{"compound": "Gd(HF)(BF4)2F", "space_group": "P21/m, #11", "method": "DFT-r2SCAN", "magnitude of e²qQ/h at the H site [MHz]": 0.218, "highest nuclear quadrupole resonance frequency of hydrogen [MHz]": 0.165}
{"compound": "BaPd2PtGa4", "space_group": "R-3m", "method": "DFT-r2SCAN", "magnitude of e²qQ/h at the Pd site [MHz]": 19.4, "highest nuclear quadrupole resonance frequency of palladium [MHz]": 5.82}
{"compound": "CaLaPd2Pt6B2", "space_group": "P6/mmm, #191", "method": "DFT-r2SCAN", "magnitude of e²qQ/h at the La site [MHz]": 55.1, "highest nuclear quadrupole resonance frequency of lanthanum [MHz]": 11.8, "V_zz at the Pd nucleus [×10²¹ V/m²]": -8.92, "(V_xx − V_yy)/V_zz at the Pd site": 0.00, "magnitude of e²qQ/h at the Pd site [MHz]": 142, "highest nuclear quadrupole resonance frequency of palladium [MHz]": 42.7}
{"compound": "Sc2RuCu", "space_group": "P4/mmm, #123", "method": "DFT-r2SCAN", "magnitude of e²qQ/h at the Ru site [MHz]": 68.4, "highest nuclear quadrupole resonance frequency of ruthenium [MHz]": 20.5, "V_zz at the Cu nucleus [×10²¹ V/m²]": -1.72, "(V_xx − V_yy)/V_zz at the Cu site": 0.00, "magnitude of e²qQ/h at the Cu site [MHz]": 9.15, "highest nuclear quadrupole resonance frequency of copper [MHz]": 4.58}
{"compound": "Li2CuCl4", "space_group": "C2/m, #12", "method": "r2SCAN+U", "magnitude of e²qQ/h at the Cu site [MHz]": 82.8, "highest nuclear quadrupole resonance frequency of copper [MHz]": 41.5}
{"compound": "beta-Cu2V2O7", "method": "DFT-r2SCAN", "magnitude of e²qQ/h at the V site [MHz]": 4.14, "highest nuclear quadrupole resonance frequency of vanadium [MHz]": 0.872}
{"compound": "Fr2TlFeO4", "space_group": "I-4, #82", "method": "r2SCAN+U", "magnitude of e²qQ/h at the O site [MHz]": 6.02, "highest nuclear quadrupole resonance frequency of oxygen [MHz]": 1.80}
{"compound": "LaNiPN", "space_group": "P4/nmm, #129", "method": "DFT-r2SCAN", "magnitude of e²qQ/h at the Ni site [MHz]": 1.84, "highest nuclear quadrupole resonance frequency of nickel [MHz]": 0.922, "V_zz at the P nucleus [×10²¹ V/m²]": 4.19, "(V_xx − V_yy)/V_zz at the P site": 0.00, "V_zz at the N nucleus [×10²¹ V/m²]": 2.61, "(V_xx − V_yy)/V_zz at the N site": 0.00}
{"compound": "NiCu", "space_group": "Cmmm, #65", "method": "DFT-r2SCAN", "magnitude of e²qQ/h at the Cu site [MHz]": 2.07, "highest nuclear quadrupole resonance frequency of copper [MHz]": 1.03}
{"compound": "HfPt5As", "space_group": "P4/mmm, #123", "method": "DFT-r2SCAN", "magnitude of e²qQ/h at the As site [MHz]": 29.1, "highest nuclear quadrupole resonance frequency of arsenic [MHz]": 14.6}
{"compound": "ZrGeCl6", "space_group": "C2/m, #12", "method": "r2SCAN+rVV10", "magnitude of e²qQ/h at the Ge site [MHz]": 19.1, "highest nuclear quadrupole resonance frequency of germanium [MHz]": 3.16}
{"compound": "Ca2CoC", "space_group": "I-42d, #122", "method": "DFT-r2SCAN", "magnitude of e²qQ/h at the Co site [MHz]": 87.5, "highest nuclear quadrupole resonance frequency of cobalt [MHz]": 18.8, "V_zz at the C nucleus [×10²¹ V/m²]": -4.22, "(V_xx − V_yy)/V_zz at the C site": 0.02}
{"compound": "Sr2Ag3In4Al", "space_group": "P-4m2, #115", "method": "DFT-r2SCAN", "magnitude of e²qQ/h at the Al site [MHz]": 3.52, "highest nuclear quadrupole resonance frequency of aluminum [MHz]": 1.06}
{"compound": "Mg2ZnGa", "space_group": "P4/mmm, #123", "method": "DFT-r2SCAN", "magnitude of e²qQ/h at the Zn site [MHz]": 1.91, "highest nuclear quadrupole resonance frequency of zinc [MHz]": 0.572, "V_zz at the Ga nucleus [×10²¹ V/m²]": -2.25, "(V_xx − V_yy)/V_zz at the Ga site": 0.00, "magnitude of e²qQ/h at the Ga site [MHz]": 9.29, "highest nuclear quadrupole resonance frequency of gallium [MHz]": 4.65}
{"compound": "Ti2FeRh2CuAl2", "space_group": "P-4m2, #115", "method": "DFT-r2SCAN", "magnitude of e²qQ/h at the Al site [MHz]": 1.66, "highest nuclear quadrupole resonance frequency of aluminum [MHz]": 0.439}
{"compound": "GaAs", "space_group": "P42/mnm", "method": "r2SCAN+rVV10", "magnitude of e²qQ/h at the As site [MHz]": 1.90, "highest nuclear quadrupole resonance frequency of arsenic [MHz]": 0.952}
{"compound": "CuAu-ordered InGaSb2", "method": "r2SCAN+rVV10", "magnitude of e²qQ/h at the Ga site [MHz]": 3.23, "highest nuclear quadrupole resonance frequency of gallium [MHz]": 1.62, "V_zz at the Sb nucleus [×10²¹ V/m²]": -4.25, "(V_xx − V_yy)/V_zz at the Sb site": 0.73, "magnitude of e²qQ/h at the Sb site [MHz]": 55.7, "highest nuclear quadrupole resonance frequency of antimony [MHz]": 15.4}
{"compound": "SrPt5Ga2", "space_group": "Immm", "method": "DFT-r2SCAN", "magnitude of e²qQ/h at the Ga site [MHz]": 26.1, "highest nuclear quadrupole resonance frequency of gallium [MHz]": 15.0}
{"compound": "C27H29NO6S", "space_group": "P1", "method": "r2SCAN+rVV10", "magnitude of e²qQ/h at the S site [MHz]": 2.82, "highest nuclear quadrupole resonance frequency of sulfur [MHz]": 1.46}
{"compound": "SrHfCu4Al2", "space_group": "P-6m2", "method": "DFT-r2SCAN", "magnitude of e²qQ/h at the Hf site [MHz]": 820, "highest nuclear quadrupole resonance frequency of hafnium [MHz]": 176, "V_zz at the Al nucleus [×10²¹ V/m²]": 3.77, "(V_xx − V_yy)/V_zz at the Al site": 0.00, "magnitude of e²qQ/h at the Al site [MHz]": 13.4, "highest nuclear quadrupole resonance frequency of aluminum [MHz]": 4.01}
{"compound": "NbPdZn2", "space_group": "P4/mmm", "method": "DFT-r2SCAN", "magnitude of e²qQ/h at the Pd site [MHz]": 30.8, "highest nuclear quadrupole resonance frequency of palladium [MHz]": 9.24, "V_zz at the Zn nucleus [×10²¹ V/m²]": -2.28, "(V_xx − V_yy)/V_zz at the Zn site": 0.00, "magnitude of e²qQ/h at the Zn site [MHz]": 6.72, "highest nuclear quadrupole resonance frequency of zinc [MHz]": 2.02}
{"compound": "RbNa2CuS2", "space_group": "I4/mmm, #139", "method": "r2SCAN+rVV10", "magnitude of e²qQ/h at the Na site [MHz]": 0.946, "highest nuclear quadrupole resonance frequency of sodium [MHz]": 0.473, "V_zz at the Cu nucleus [×10²¹ V/m²]": -12.3, "(V_xx − V_yy)/V_zz at the Cu site": 0.00, "magnitude of e²qQ/h at the Cu site [MHz]": 65.2, "highest nuclear quadrupole resonance frequency of copper [MHz]": 32.6}
{"compound": "CoNi2Cu", "space_group": "P4/mmm, #123", "method": "DFT-r2SCAN", "magnitude of e²qQ/h at the Ni site [MHz]": 0.691, "highest nuclear quadrupole resonance frequency of nickel [MHz]": 0.346, "V_zz at the Cu nucleus [×10²¹ V/m²]": 0.48, "(V_xx − V_yy)/V_zz at the Cu site": 0.00, "magnitude of e²qQ/h at the Cu site [MHz]": 2.53, "highest nuclear quadrupole resonance frequency of copper [MHz]": 1.27}
{"compound": "K2Pm2ZrS6", "space_group": "C2/m, #12", "method": "r2SCAN+rVV10", "magnitude of e²qQ/h at the Zr site [MHz]": 5.85, "highest nuclear quadrupole resonance frequency of zirconium [MHz]": 1.75}
{"compound": "NbIrPd", "space_group": "Cmcm", "method": "DFT-r2SCAN", "magnitude of e²qQ/h at the Pd site [MHz]": 60.8, "highest nuclear quadrupole resonance frequency of palladium [MHz]": 18.2}
{"compound": "C9H9ClCuN5", "space_group": "P-1, #2", "method": "r2SCAN+rVV10", "magnitude of e²qQ/h at the Cl site [MHz]": 18.2, "highest nuclear quadrupole resonance frequency of chlorine [MHz]": 9.18}
{"compound": "Ca2CoIr2", "space_group": "Immm, #71", "method": "DFT-r2SCAN", "magnitude of e²qQ/h at the Co site [MHz]": 16.5, "highest nuclear quadrupole resonance frequency of cobalt [MHz]": 3.38}
{"compound": "BaMnF6", "space_group": "R-3m, #166", "method": "r2SCAN+U", "magnitude of e²qQ/h at the Mn site [MHz]": 3.12, "highest nuclear quadrupole resonance frequency of manganese [MHz]": 0.935, "V_zz at the F nucleus [×10²¹ V/m²]": 13.6, "(V_xx − V_yy)/V_zz at the F site": 0.26}
{"compound": "Hf2In4Ga", "space_group": "P4/mbm, #127", "method": "DFT-r2SCAN", "magnitude of e²qQ/h at the In site [MHz]": 327, "highest nuclear quadrupole resonance frequency of indium [MHz]": 51.2, "V_zz at the Ga nucleus [×10²¹ V/m²]": -10.3, "(V_xx − V_yy)/V_zz at the Ga site": 0.86, "magnitude of e²qQ/h at the Ga site [MHz]": 42.5, "highest nuclear quadrupole resonance frequency of gallium [MHz]": 23.7}
{"compound": "Y3MgCo2", "space_group": "P4/mmm", "method": "DFT-r2SCAN", "magnitude of e²qQ/h at the Co site [MHz]": 5.55, "highest nuclear quadrupole resonance frequency of cobalt [MHz]": 1.19}
{"compound": "TiVN", "space_group": "P21/c, #14", "method": "DFT-r2SCAN", "magnitude of e²qQ/h at the V site [MHz]": 3.42, "highest nuclear quadrupole resonance frequency of vanadium [MHz]": 0.719, "V_zz at the N nucleus [×10²¹ V/m²]": -0.42, "(V_xx − V_yy)/V_zz at the N site": 0.76, "magnitude of e²qQ/h at the N site [MHz]": 0.209, "highest nuclear quadrupole resonance frequency of nitrogen [MHz]": 0.196}
{"compound": "Ti3Ta2Al2", "space_group": "R-3m, #166", "method": "DFT-r2SCAN", "magnitude of e²qQ/h at the Al site [MHz]": 1.92, "highest nuclear quadrupole resonance frequency of aluminum [MHz]": 0.577}